Simulation summary

According to r2SCAN+rVV10, the reaction Sn-O + H2O → Sn-OH + H-O of one molecule with one Sn-O bond in amorphous SnO2 (at one 2.05 Å bond picked for a low transition state, with the attacked Sn bonded to 5 O, and the leaving O to 3 Sn at angles of 106° and 126° to the bond, at the transition state) (remark: a learned potential made the glass; other bonds change too; the attacked bond doesn't fully break) has an imaginary wavenumber ν̃‡ with the spectator glass atoms fixed of 103 cm^-1, an interatomic distance from the attacked Sn center to the leaving-group O of 2.23 Å, a Sn–O distance (attacked atom to the molecule's O) of 2.44 Å, a d(O_molecule–H_transferred) of 1.16 Å and a distance between the leaving O and the transferred H of 1.26 Å.
At the r²SCAN level, an excess nitrogen atom in a-Ta50C25N25 (mean value for the set of cells) (remark: not checked against measurements; a most stable site has a host atom moved to another place, and a lower one may have been missed; a cell of the glass isn't fully settled; the settled glass's own saddles weren't calculated, which makes the barrier unsure; leaves out a cell with no converged saddle; exchange with the host's own atoms wasn't searched, and may be easier; a learned potential made the glass) shows a ΔZPE of the diffusion activation energy of -0.02 eV.
At the r2SCAN-D4/SMD//B3LYP-D4 level, the aqueous oxidation of the Ge-Ge bond of Ge(OH)3-GeH3 (a cluster model of germanium) by ClO⁻ (3 further explicit waters, etchant at 1 mol/L, an alternative to the lowest path found, multistep oxidation) (remark: this method missed its lab check; only the oxidant's O transfer was searched, and its Cl transfer may be much faster; ωB97M-V's barriers for Ge and SiGe are far above those from measured etch rates) shows a ΔG‡ at 25 °C (maximum rise in G from the reactants or any prior minimum) of 38.8 kJ/mol.
According to HISS, a vacancy of Si next to interstitial H in alpha-quartz SiO2 (P3221) (net spin 1 μB at charge -2 and 0 μB at charge -3, in a metastable form at charge -2) (remark: one charge is never the lowest (negative U); an unsure charge correction) has a mass-weighted displacement ΔQ between charge states -2 and -3 of 2.43 amu^½ Å and a largest single-atom relaxation between charge states -2 and -3 of 0.25 Å.
According to harmonic transition-state theory on RPBE//rev-vdW-DF2, the reaction Ru(chd)(CO)3* → Ru(chd)(CO)2* + CO* on Ru(10-15) precovered with 5.9 NH per nm² (1.69 nm² cell, chd: 1,3-cyclohexadiene) (remark: the layer rearranges into a higher form than its reference, and a lower one may exist; the search may have missed a lower arrangement of the layer; may be too fast, as any rise to the separated fragments isn't counted) has a log10(reaction probability per collision from the gas) at 300 °C, site blocking by the layer ignored of -4.9.
According to HSE06 on r2SCAN geometries, a Ga atom (bonded to 4 O; 3.61 Å from the defect) at an O vacancy holding one H (charge +1; as H on metal; the missing O was bonded to 1 In and 2 Ga; nearest metals Ga at 1.8 Å, Ga at 2.2 Å, In at 3.3 Å, In at 3.4 Å and Ga at 3.5 Å) in amorphous In-Ga-Zn oxide (In:Ga:Zn = 1:2:1) (remark: such values missed their lab check; a learned potential made the glass) has a ⁷¹Ga quadrupolar coupling constant C_Q of 16.9 MHz.
According to RPBE//rev-vdW-DF2, N2O* on Rh(111) bearing 2.5 pre-adsorbed N,N′-dimethylacetamidinate (Me-amd) ligands per nm² (1.57 nm² cell, Me-amd: N,N'-dimethylacetamidinate) (remark: the same calculation in rev-vdW-DF2 missed its lab check on clean surfaces; the clean surface's cell may differ in width) has an adsorption energy penalty vs. the clean surface (positive = weaker binding) of -0.01 eV.
According to harmonic transition-state theory on r2SCAN+rVV10//rev-vdW-DF2, the reaction Cu(P(CH3)3)(Cp)* → Cu(cyclo[CCHCHCHCH])(P(CH3)3)* + H* on Al-terminated θ-CuAl2(001) precovered with 16.4 H per nm² (lateral cell area: 1.83 nm²) (remark: the same calculation in rev-vdW-DF2 missed its lab check on clean surfaces' barriers; the surface itself rearranges; the layer rearranges into a higher form than its reference, and a lower one may exist; may include a further rebuilding of the surface; may be too fast, as any rise to the separated fragments isn't counted) has a 200 °C forward rate constant, log10(k/s⁻¹) of 0.5, a 300 °C forward rate constant, log10(k/s⁻¹) of 2.9, a 400 °C forward rate constant, log10(k/s⁻¹) of 4.6 and a log10(reaction probability per collision from the gas) at 300 °C, site blocking by the layer ignored of -7.1.
According to transition-state theory on PBEsol, a single W adatom on Pt(111) under 1.5% of biaxial tension (remark: not checked against measurements; the prefactor is assumed, and may be tenfold off) has an exchange frequency per pathway with a surface atom at 25 °C of 0.039 s⁻¹, an exchange frequency per pathway with a surface atom at 100 °C of 26 s⁻¹, an exchange frequency per pathway with a surface atom at 250 °C of 42000 s⁻¹ and an exchange frequency per pathway with a surface atom at 400 °C of 2.5e+06 s⁻¹.
At the optB88-vdW on rev-vdW-DF2 geometries level, an ordered monolayer of the carboxylic acid C8H8O2 (R-COOH → RCOO* + ½ H2, R = benzyl) on pristine Au(111) (Γ = 3.43 molecules nm⁻², 1/cell) (remark: not checked against measurements; without the herringbone reconstruction) shows an average reaction energy per adsorbate (uncoated surface and gas as reference, negative = favourable) of -0.48 eV.
According to PBEsol, the band of the antisymmetric Al-N stretch of N bonded to three Al and Hf (mixed with the Hf-N stretch of N bonded to three Al and Hf; the highest in wavenumber of 3 such; one mode per cell) at the reacting site after the step Hf(NMe2)4 → Hf(NMe2)3* + NMe2* on adsorbate-free AlN(10-10) (A_cell = 0.9 nm²) (remark: not checked against measurements; the product may have lower forms; rough, from few k-points) has a sum of the two in-plane components of the infrared intensity per cell of 510 km/mol.
At the HSE06 on r2SCAN geometries level, Si3Ge (P-4m2) with Be on 2.08% of the Si sites (7.5×10²⁰ cm⁻³) (ordered alloy, periodic array of neutral dopants, site beside 2 Si and 2 Ge, at the undoped r2SCAN lattice, site symmetry mm2, no spin-orbit coupling) (remark: this method missed its lab check; another form is close in energy, and other methods may prefer it) shows a m*h,opt of 0.387 m_0 and an unscreened plasma frequency of 2.32 eV.
At the HSE06 ΔSCF on r2SCAN+rVV10 geometries level, a surface O atom (bonded to 2 H and 2 La; donating an H bond to O; 0.1 Å above the adsorbate-free surface's top heavy atom) beside reacted SiMe3Cl (split into C3H9Si (on O) and Cl (on La)) on hydroxylated hexagonal La2O3(0001), with 10.0 OH per nm² (coverage 0.83 per nm²) (remark: its lab check passed, but had no case like this; one of several forms of this termination; the surface is metastable, as it has a lower form; other products may be lower; a little less sure, as it converged slowly) shows an O 1s core ionization energy (relative to the vacuum level of the surface with no adsorbate, calibrated using one experimental peak) of 536.82 eV.
At the r2SCAN on HSE06 geometries level, Co on Al's site in α-Al2O3 (R-3c) (charge -1, spin 3/2, about C3 symmetry, nucleus: O with 3 Al at 1.81 to 1.93 Å and 1 Co at 2.14 Å, 2.14 Å from the atom with the most spin, mean of 3 alike) shows a nuclear quadrupole coupling constant of ¹⁷O of 2.24 MHz and a Voronoi atomic spin population ρ of 0.048 electrons.
According to a mean-field microkinetic model on optB88-vdW//rev-vdW-DF2 (worse than guessing on published processes), thermal (non-plasma) ALD of Cu on Cu(111): Cu(P(CH3)3)(acac) followed by (CH3)2NNH2 (doses: 10 Pa for 2 s then 100 Pa for 10 s, with 5 s purges, acac: acetylacetonate) (remark: this model missed its lab check; the model has no sink for the precursor's carbon, so any that stays limits growth; no sign that the precursor is stable; saturation is unsure, as dense layers rebuild the surface; near this end, growth that counts as self-limited may still rise with the dose) has a T_max of the ALD window (temperature scan from 50 to 400 °C) of 300 °C.
At the transition-state theory on r2SCAN+rVV10 level, the reaction Ti-O + CH3OH → Ti-OCH3 + H-O of one molecule with one Ti-O bond in a-TiO2 (for one representative 1.97 Å Ti–O bond, attacked Ti coordinated by 6 O, leaving O by 3 Ti, at 102° and 145° to the breaking bond) (remark: not checked against measurements; a learned potential made the glass; other bonds change too; may be several orders of magnitude too high; the search is unsure in glasses with a metal; the attacked bond doesn't fully break; no tunnelling or back reaction) shows a log₁₀ of the pseudo-first-order rate constant per bond in s⁻¹, in equilibrium with gas at 1 bar and 25 °C of -53.9.